Computed values

Q: What does QSGW give for HfN$_2$Zn (P3m1, trigonal) (P = 15 GPa)?
A: The calculated smallest direct gap is 4.348 eV.

Q: What does PBEsol give for InTi$_5$ (P4/mmm, tetragonal)?
A: The formation energy is -0.06 eV atom⁻¹.